Computed values

Crystal; System; Method; Remark; Result
amorphous InGaZnO_x (In/Ga/Zn molar ratio 1/3/2); O atom (bonded to 1 In, 1 Ga and 1 Zn at 1.84 to 2.07 Å), pristine, quenched model 4; HSE06 on r2SCAN geometries; "such values missed their lab check; a learned potential made the glass"; quadrupole coupling C_Q of ¹⁷O 5.20 MHz
low-density a-InGaZnO₄ model with ρ = 4.75 g·cm⁻³; "O atom (bonded to 2 In and 1 Zn; 3.41 Å from the defect) at an O vacancy (charge +2; the missing O was bonded to 2 In and 1 Ga; nearest metals In at 2.2 Å, Ga at 2.3 Å, Zn at 2.8 Å and In at 3.3 Å)"; r2SCAN; "such values missed their lab check; a learned potential made the glass; includes a lasting rearrangement of the glass"; "quadrupole coupling C_Q of ¹⁷O 4.39 MHz; field-gradient asymmetry η 0.86"
amorphous In-Ga oxide (In:Ga = 1:5); O atom (bonded to 3 Ga at 1.89 to 1.97 Å), defect-free, quenched sample 1; r2SCAN; "such values missed their lab check; a learned potential made the glass"; "quadrupole coupling C_Q of ¹⁷O 7.23 MHz; field-gradient asymmetry η 0.21"
a-InGaO (In:Ga = 1:1); O atom (bonded to 2 In and 2 Ga at 1.87 to 2.33 Å), pristine, quenched model 4; r2SCAN with semicore states; "such values missed their lab check; a learned potential made the glass"; quadrupole coupling C_Q of ¹⁷O -2.34 MHz
amorphous In-Ga-Zn oxide (In:Ga:Zn = 2:1:1); "O atom (bonded to 2 In and 1 Ga; 1.78 Å from the defect) at interstitial H (charge -1; as a hydroxyl; nearest metals Zn at 2.5 Å, Ga at 2.8 Å, In at 2.8 Å, In at 3.0 Å and In at 3.0 Å)"; r2SCAN; "such values missed their lab check; a learned potential made the glass; it may ionize in a larger cell; metals trap two of the electrons, and in HSE06 such forms are almost never as stable as charge +1"; "quadrupole coupling C_Q of ¹⁷O -4.13 MHz; field-gradient asymmetry η 0.83"
amorphous InGaZnO_x (In/Ga/Zn molar ratio 4/2/3); "O atom (neighbours Ga at 1.87 Å (which has 4 O), In at 2.13 Å (4 O), In at 2.28 Å (6 O), In at 2.40 Å (6 O); H at 2.15 Å; 2.15 Å from the defect) at an O vacancy holding one H (charge -1; as H on metal; the missing O was bonded to 2 In and 2 Ga; nearest metals In at 1.5 Å, Zn at 1.7 Å, In at 2.3 Å, Ga at 2.8 Å and Ga at 3.7 Å)"; LAK on r2SCAN geometries; "such values missed their lab check; a learned potential made the glass; metals trap two of the electrons, and in HSE06 such forms are almost never as stable as charge +1"; "quadrupole coupling C_Q of ¹⁷O 3.20 MHz; field-gradient asymmetry η 0.89"
amorphous InGaZnO_x (In/Ga/Zn molar ratio 2/1/2); "O atom (bonded to 1 In, 2 Ga and 1 Zn; 3.90 Å from the defect) at an O vacancy (charge +2; the missing O was bonded to 2 In, 1 Ga and 1 Zn; nearest metals Zn at 2.0 Å, Ga at 2.4 Å, In at 2.4 Å, In at 2.4 Å and Zn at 3.2 Å)"; HSE06 on r2SCAN geometries; "such values missed their lab check; a learned potential made the glass; includes a lasting rearrangement of the glass; the sign means little, as η is near 1"; quadrupole coupling C_Q of ¹⁷O -3.00 MHz
amorphous InGaZnO_x (In/Ga/Zn molar ratio 4/1/1); "O atom (bonded to 1 In, 1 Ga and 2 Zn; 2.36 Å from the defect) at an O vacancy (charge +2; the missing O was bonded to 3 In and 1 Zn; nearest metals In at 2.3 Å, In at 2.4 Å, In at 2.4 Å, Zn at 2.7 Å and Ga at 3.6 Å)"; LAK on r2SCAN geometries; "such values missed their lab check; a learned potential made the glass; includes a lasting rearrangement of the glass; the sign means little, as η is near 1"; quadrupole coupling C_Q of ¹⁷O 3.38 MHz